First-principles data

LDA+SOC predicts that Au3AsSe4 (P-43m) has a calculated E_g of 0.00 eV.
hybrid DFT (HSE06) predicts that tetragonal In3Al2As5 (No. 119) (in the In3Al2P5 lattice) has a calculated E_g of 1.66 eV.
hybrid DFT (HSE06) predicts that HfMnPdRh (F-43m) has a calculated E_g of 0.00 eV.
DFT (LDA) gives tetragonal Ti2Ru3AgAl2 (No. 119) a calculated E_g of 0.00 eV.